Calculated properties

Task: estimate the PBE0-D3(BJ)/SMD//B3LYP-D4 result for the aqueous cleavage of the Ge-O bond of Ge(OH)3-OSiH3 (a cluster model of SiGe's oxide) by HF2⁻ with NH4⁺ (3 further explicit waters, etchant at 1 mol/L, its parts already together, associative path) (remark: this method missed its lab check; the vibrations don't confirm a saddle).
Answer: maximum Gibbs energy rise from the reactants or any minimum to a later transition state at 25 °C 30.5 kJ/mol and log10 of the Eyring rate constant per bond (s⁻¹) at 25 °C and 1 M preassociated etchant 7.5

Task: estimate the r2SCAN+rVV10 result for the band of the Si-Si stretch of SiH2 bonded to two Si (mixed with the motion of the slab's own bonds; the lower in wavenumber of 2 such; one mode per cell) at the reacting site after the step SiH2(g) → SiH2* (at the two atoms of one dimer (bare Si and bare Si)) on bare silicon (001) surface with a 2×1 reconstruction (2.4 nm² surface cell) (remark: not checked against measurements; this method's intensities are noisy on Si and Ge, and weak ones by twofold or more; the product may have lower forms; less sure, as it couples to atoms that were held).
Answer: absolute IR intensity A per cell (E-field perpendicular to the surface) 0.0 km/mol

Task: estimate the r2SCAN+rVV10 result for one Pt atom on suspended single-layer 1H-MoSe2 with one O substituting for Se on the upper side (adsorbed from above) (remark: this method missed its lab check).
Answer: h above the central plane of the sheet 2.76 angstrom

Task: estimate the harmonic transition-state theory on rev-vdW-DF2 result for Cu(CH3N(CH3)CH2C(CH3)O)* → Cu* + CH3N(CH3)CH2C(CH3)O* on Cu(111) (remark: this method missed its lab check on barriers; DFT didn't follow the whole path).
Answer: log10 k_fwd (s⁻¹) at 200 °C 5.4, log10 k_fwd (s⁻¹) at 300 °C 6.7, log10 k_fwd (s⁻¹) at 400 °C 7.7 and log10 of the reverse rate constant in s⁻¹ at 300 °C, per site at unit coverages 12.2

Task: estimate the r2SCAN+rVV10//rev-vdW-DF2 result for the reaction CH3CH* → CH3* + CH* on Si-terminated CoSi2(111) (remark: not checked against measurements).
Answer: reaction energy with each species adsorbed separately 0.49 eV

Q: What does DD-r2SCAN give for Te_O in monoclinic HfO2 (4-fold Hf-coordinated O site, mean distance 2.20 Å, total magnetic moment 0 μB for q = +6 and 1 μB for q = +5) (remark: it has rearranged away from the named sites; one charge is never the lowest (negative U); an unsure charge correction)?
A: The ΔQ (+6/+5) is 6.88 amu^½ Å and the largest atom displacement on changing charge state, +6/+5 is 1.03 angstrom.

Q: What does harmonic transition-state theory on optB88-vdW//rev-vdW-DF2 give for NBN* → BN* + N* on Mo(110) (remark: the same calculation in rev-vdW-DF2 missed its lab check on barriers)?
A: The log10 k_fwd (s⁻¹) at 200 °C is 3.1, the log10 k_fwd (s⁻¹) at 300 °C is 4.9, the log10 k_fwd (s⁻¹) at 400 °C is 6.2 and the log10 of the reverse rate constant in s⁻¹ at 300 °C, per site at unit coverages is 2.4.

Task: estimate the r2SCAN+rVV10 result for P_O in α-SnO.
Answer: Q_Bader(P), q = -1 -1.01 e